[GGA-PBEsol] Ag₂SiS₃ [P2₁/c, no. 14], +3% [010] uniaxial strain: effective mass of electrons = 0.23 m₀
[r²SCAN] HfZrPtSe₆ [Cm, no. 8] (remark: doubtful): effective mass of electrons = 1.17 m₀
[HSE] CrBrI₂ [Amm2, no. 38] (remark: not the ground state; doubtful): effective mass of electrons = 0.69 m₀
[MVS] Ag2SbGaSe4 [Aem2]: effective mass of electrons = 0.84 m₀
[r2SCAN+D3(BJ)] OCl₂ [I4₁/amd, no. 141], P = 1 GPa: effective mass of electrons = 0.72 m₀
[vdW-DF-C09] SnGeSTe [Pm, no. 6], +1.5% [010] uniaxial strain (remark: doubtful): effective mass of electrons = 0.28 m₀
[HSE06+D3(BJ)] C₄H₄N₈ [P2₁/c, no. 14], P = 2 GPa: effective mass of electrons = 1.39 m₀
[mBJ] CaS2 [Pna21]: effective mass of electrons = 0.94 m₀
[LDA] chalcopyrite silver selenogallate, +2.25% [110]/[001] shear strain (remark: doubtful: the gap is so narrow that the bands may be inverted): effective mass of electrons = 0.04 m₀
[GGA-PBEsol] CuC₄N₆ [P4₂/mnm, no. 136], in the MnC₄N₆ lattice (remark: doubtful): effective mass of electrons = 8.34 m₀
[HISS] C₄H₆N₄O₃Se₂ [P-1, no. 2], -0.8% biaxial strain parallel to (100): effective mass of electrons = 2.55 m₀
[r2SCAN+D3(BJ)] YInAl₂O₆ [Cm, no. 8]: effective mass of electrons = 0.35 m₀
[SCAN+rVV10] Li2SnGeS4 [Cm], -0.5% biaxial strain in the (100) plane: effective mass of electrons = 0.49 m₀
[r²SCAN] SiSn [I-4], +1.6% biaxial strain in the (001) plane (remark: doubtful): effective mass of electrons = 0.28 m₀
[TASK] vacancy-ordered double perovskite Rb2SeBr6 [Fm-3m], at 2 GPa: effective mass of electrons = 0.41 m₀
[GGA-PBEsol] MgAlNO [Pmc21]: effective mass of electrons = 0.29 m₀